First-principles data

4H-SiC (P6₃mc), titanium incorporated on the silicon sublattice neighboring sulfur incorporated on the carbon sublattice, 4H polytype, charge +2, C3v symmetry, atom: the defect's S, with 3 Si and 1 Ti as neighbours; HSE06 at r²SCAN's lattice; Einstein wavenumber ν̃_E in the stiffest direction with the remaining atoms held fixed: 404 cm^-1